Task: estimate the SevenNet-l3i5 (machine-learned potential) result for ordered Sn0.25Si1.25Ge0.5C (No. 8).
Answer: Voigt–Reuss–Hill shear modulus 54.30 GPa, E_VRH 139.2 GPa, Voigt-Reuss-Hill Poisson ratio ν_VRH 0.282, empirically predicted hardness H_V 8.199 GPa, longitudinal acoustic velocity (polycrystalline average) 6.450 km s⁻¹ and polycrystalline shear wave velocity 3.555 km s⁻¹

Task: estimate the B3LYP result for ordered AlTe0.5Se0.5 (No. 160).
Answer: calculated bandgap energy 2.05 eV